Calculated properties

Within HSE06+rVV10 on r²SCAN+rVV10 geometries, lone niobium atom on a free-standing one-layer 1T-ZrS2 membrane with one missing S atom in the top face (remark: the same calculation in r2SCAN+rVV10 missed its lab check) is found to have an E_ads at the most favorable site, referenced to the isolated atom, positive for binding of 5.58 eV, an E_TS − E_free atom for penetration through the sheet of -3.30 eV, a lowest-energy-site energy with respect to an adatom on the pristine monolayer of -0.56 eV and an energy at the top of the pass-through path measured from the adatom state on the pristine monolayer of 1.71 eV.
An O atom (bonded to 2 Ga and 1 Zn; 3.27 Å from the defect) at an O vacancy (charge 0; the missing O was bonded to 2 In, 1 Ga and 1 Zn; nearest metals Zn at 1.7 Å, Ga at 1.7 Å, In at 2.6 Å, In at 3.0 Å and In at 3.7 Å) in amorphous In-Ga-Zn-O (In:Ga:Zn = 3:2:1) was studied in r²SCAN (remark: such values missed their lab check; a learned potential made the glass), where its ¹⁷O C_Q equals 4.46 MHz and its asymmetry parameter of the nuclear quadrupole interaction equals 0.36.
Within r²SCAN on HSE06 geometries, Ga on Al's site in alpha-Al2O3 [R-3c] (charge +1, spin 1/2, about C1 symmetry) is found to have a total net spin on aluminum atoms of -0.02 electrons, a total net spin on gallium atoms of 0.00 electrons and a total net spin on oxygen atoms of 1.02 electrons.
cyclo[C(CHCH2)CCHCHCH](ads) + O(ads) → cyclo[C(CHCH2)CCCHCH](ads) + OH(ads) on Ru(10-15) was studied in r²SCAN+rVV10//rev-vdW-DF2 (remark: not checked against measurements), where its ΔE of reaction with adsorbates at infinite separation equals 0.51 eV.
Ca on Ge's site in zinc-blende GeSi [F-43m] was studied in HSE06 (remark: not converged with the cell's size; a charge may not be stable; unreliable, as a larger cell changes the relaxation energy greatly), where its ⟨ħω⟩ (h⁺ capture, initial q = -2) equals 24 meV.
the gas-phase silylation reaction CuI + SiH4 → Cu(SiH3) + HI was studied in ωB97X-D3(BJ), where its ΔS of reaction at 1 bar and 298 K equals 11.0 J/(mol K) and its ZPE correction to ΔH_rxn equals -6.2 kJ/mol.
Within r²SCAN, an In dangling bond (backed by two P and one O) near the interface of Al2O3 on In-terminated InP(001) (0.3 Å into the InP from interface 2, the lower cation-terminated (001) face of InP against Al2O3) (remark: one site in one model; shallow levels aren't counted; the defect moves or rebonds away from this site) is found to have a stable charge state for E_F from E_V to E_C in InP of 1 e.
Within r²SCAN+rVV10, one triplet O2 molecule in a-Si2N2O (most stable location in one simulation box, center-to-nearest-atom distance in undisturbed glass: 2.31 Å, shortest O···O contact: 2.48 Å) (remark: not checked against measurements; a learned potential made the glass; the search can miss sites where the gas takes an electron or reacts) is found to have a ΔE_sol (free gas → dissolved state, negative if exothermic) of 0.46 eV and a zero-point energy (ZPE) contribution to the energy of solution of 0.05 eV.
the gas-phase reaction LuEt3 → LuHEt2 + C2H4 was studied in ωB97M-V//PBE0-D3(BJ) (remark: not checked against measurements; the saddle lies below the separated products), where its one-step enthalpic barrier at 298 K equals 74.2 kJ/mol, its Gibbs free energy of activation at 298 K and 1 bar (one step) equals 79 kJ/mol, its Gibbs free energy of activation at 500 K and 1 bar (one step) equals 81 kJ/mol and its Gibbs free energy of activation at 700 K and 1 bar (one step) equals 83 kJ/mol.
Within r²SCAN+rVV10//rev-vdW-DF2, the reaction AlH3Cl* + ScCl2* → AlH2Cl* + ScHCl2* on Al/Sc-terminated Al3Sc(111) (remark: the same calculation in rev-vdW-DF2 missed its lab check; the barrier may be too low, as DFT didn't follow the whole path; a lower minimum lies just before the saddle; the top lies below the separated reactants or products) is found to have an activation barrier from reactants adsorbed at infinite separation of -0.63 eV.
Within HSE06 on r²SCAN geometries, an In atom (bonded to 6 O at 2.12 to 2.38 Å) in amorphous In-Ga-Zn oxide (In:Ga:Zn = 3:1:2) (defect-free, quenched sample 2) (remark: such values missed their lab check, which had only other elements; a learned potential made the glass) is found to have an indium-115 quadrupolar coupling C_Q of 215 MHz.
Within HSE06 on r²SCAN geometries, a Ga atom (bonded to 4 O; 3.37 Å from the defect) at an O vacancy holding one H (charge -1; as H on metal; the missing O was bonded to 1 In, 2 Ga and 1 Zn; nearest metals Zn at 1.5 Å, Ga at 1.8 Å, Ga at 2.1 Å, Zn at 2.6 Å and In at 3.6 Å) in amorphous In-Ga-Zn-O (In:Ga:Zn = 2:3:1) (remark: such values missed their lab check; a learned potential made the glass; metals trap two of the electrons, and in HSE06 such forms are almost never as stable as charge +1) is found to have a nuclear quadrupole coupling constant C_Q of ⁷¹Ga of -15.1 MHz.
The reaction O-H* + HfCp2Cl2 → O-Hf(C5H5)2Cl* + HCl (HfCp2Cl2 = dichlorobis(cyclopentadienyl)hafnium) on amorphous HfO2 with 6.7 OH/nm² (1.19 nm² surface unit cell, gas-phase pressure of 10 Pa) was studied in transition-state theory on rev-vdW-DF2//r²SCAN+rVV10 (remark: this method missed its lab check on sticking probabilities; one patch of a glass that a learned potential made), where its log10 of net reaction events per site per second at 150 °C, disregarding competing reactions equals 3.3, its log10 of net reaction events per site per second at 250 °C, disregarding competing reactions equals 2.8, its log10 of net reaction events per site per second at 350 °C, disregarding competing reactions equals 2.3 and its log10 of net reaction events per site per second at 450 °C, disregarding competing reactions equals 2.0.
Within r²SCAN, a Zn-on-Hf substitution in ordered Hf0.5Zr0.5O2 [Pc] (polar orthorhombic phase, alternating Hf/Zr (001) layers, charge state -2) is found to have a Q_O (Bader, single atom at r = 2.0 Å from the defect centre) of -1.30 e, an avg. Bader charge (2 O sites, 2.1 Å from defect center) of -1.31 e, a Q_O (Bader, single atom at r = 2.2 Å from the defect centre) of -1.30 e, a Q_O (Bader, single atom at r = 2.3 Å from the defect centre) of -1.31 e, a Q_O (Bader, single atom at r = 2.4 Å from the defect centre) of -1.33 e and a Q_O (Bader, single atom at r = 2.6 Å from the defect centre) of -1.30 e.
Within RPBE on r²SCAN geometries, vacancy-mediated Ru diffusion in titanium disilicide [Fddd] (substituting for Ti, as a complex with a vacant Ti site, axes ordered a < b < c) (remark: not checked against measurements) is found to have a solute–vacancy binding energy (positive = attractive) of 0.36 eV.
the N + Te system (two neutral atoms in free space) (lowest electronic state found, interaction energy divided by the bare nuclear Coulomb repulsion) was studied in scalar-relativistic r²SCAN (remark: not checked against measurements), where its screening function χ at an internuclear separation of 0.45 Å equals 0.0887, its screening function χ at an internuclear separation of 0.5 Å equals 0.0732, its screening function χ at an internuclear separation of 0.6 Å equals 0.0498, its screening function χ at an internuclear separation of 0.7 Å equals 0.0346, its screening function χ at an internuclear separation of 0.8 Å equals 0.0247 and its screening function χ at an internuclear separation of 0.9 Å equals 0.0178.
the elementary step CHC* → CH* + C* on CoSi2(110) with mixed Co/Si termination was studied in harmonic transition-state theory on rev-vdW-DF2 (remark: this method missed its lab check on barriers), where its log10 k_fwd (s⁻¹) at 200 °C equals -4.8, its log10 k_fwd (s⁻¹) at 300 °C equals -1.7, its log10 k_fwd (s⁻¹) at 400 °C equals 0.5 and its common logarithm of the rate constant of the back reaction in s⁻¹ per site, at 300 °C and unit coverages equals 0.0.
the Mg + Os system (two neutral atoms in free space) (lowest electronic state found, head-on collision, vs. center-of-mass energy) was studied in scalar-relativistic LDA (remark: not checked against measurements), where its minimum internuclear distance at a collision energy of 300 eV equals 0.771 Å, its minimum internuclear distance at a collision energy of 1000 eV equals 0.545 Å and its minimum internuclear distance at a collision energy of 3000 eV equals 0.3772 Å.
Within PBE0-D3(BJ)//ωB97X-D3(BJ), gaseous RhCp(C2H4) (name: (cyclopentadienyl)(ethylene)rhodium) is found to have a ΔE_elec(triplet − singlet) of 0.32 eV.
The band of the Si-O stretch of O bonded to Hf and Si (mixed with the Hf-O stretch of O bonded to Hf and Si; one mode per cell) at the reacting site before the step Hf-O-H* + SiH3(NiPr2) → Hf-O-SiH3* + HNiPr2 (earlier: HfCl4 binds at O-H and loses Cl as HCl, then H2O replaces the grafted group's Cl with OH, releasing HCl (three times)) on SiO2(101) (α-cristobalite, 4.9 single silanols/nm²) (computational cell 1.6 nm² in area) was studied in PBEsol (remark: not checked against measurements), where its infrared intensity per cell for polarization perpendicular to the surface equals 170 km/mol.
An In atom (with a share of the trapped electrons; neighbours O at 2.16, 2.19 and 2.25 Å; nearest metal In at 3.01 Å; 1.9 Å from the defect) at an O vacancy (charge 0; the missing O was bonded to 3 In; nearest metals In at 1.9 Å, In at 2.5 Å, In at 2.5 Å, In at 3.1 Å and In at 3.3 Å) in indium zinc oxide (amorphous, 5 In per 1 Zn) was studied in LAK ΔSCF on r²SCAN geometries (remark: not checked against measurements; a learned potential made the glass; it may ionize in a larger cell), where its In 3d core-level shift (CLS) from the mean In binding energy in the pristine film equals -0.34 eV.
Within PBEsol (partly with r²SCAN force constants) + T-matrix and Boltzmann transport, a La-on-Al substitution in w-aluminium nitride (charge state 0, 1×10²⁰ defects per cm³) (remark: the same calculation in r2SCAN missed its lab check; from a small supercell, whose images affect the defect strongly) is found to have a mean phonon-defect scattering rate τ⁻¹ at a frequency of 2 THz of 32 ns⁻¹, a mean phonon-defect scattering rate τ⁻¹ at a frequency of 3 THz of 470 ns⁻¹, a mean phonon-defect scattering rate τ⁻¹ at a frequency of 4 THz of 93 ns⁻¹, a mean phonon-defect scattering rate τ⁻¹ at a frequency of 6 THz of 88 ns⁻¹, a mean phonon-defect scattering rate τ⁻¹ at a frequency of 8 THz of 120 ns⁻¹ and a mean phonon-defect scattering rate τ⁻¹ at a frequency of 12 THz of 94 ns⁻¹.
Within rev-vdW-DF2, C absorbed interstitially below the stepped Ir(211) surface (C in its lowest-energy position at depths up to 2.15 Å, 1.4 atoms nm⁻²) (remark: this method missed its lab check on pure metals) is found to have an E_abs (C reference: CH4(g) − 2 H2(g), exothermic if < 0) of 2.40 eV and an energy relative to adsorbed C of 1.19 eV.
EtSH adsorbed on Si(100)-(2×1), with one F on each dimer atom (molecular adsorption, coverage 0.85 nm⁻²) was studied in r²SCAN+rVV10, where its substrate deformation energy E_def,sub equals 0.10 eV, its adsorbate contribution to the deformation energy equals 0.01 eV, its ΔE_int of the deformed adsorbate and slab equals -0.57 eV and its nonlocal vdW term of the adsorption energy equals -0.23 eV.